Q: What does GFN1-xTB (tight binding) give for rock-salt SiC in Fm-3m?
A: The energy relative to the P3m1 phase is 163.6 meV per atom.